Computed values

Q: What does r2SCAN meta-GGA give for monoclinic GaIn2P2As (Cm)?
A: The mean distance from In to its 4 nearest neighbours is 2.570 Å.

Q: What does WC give for Tl substituting for Hg (4-fold site) in PbHg2Zn3Se6 (Cm) (1 in 6)?
A: The calculated widest gap near the Fermi level is 0.563 eV and the calculated gap between filled and empty levels is 0.000 eV.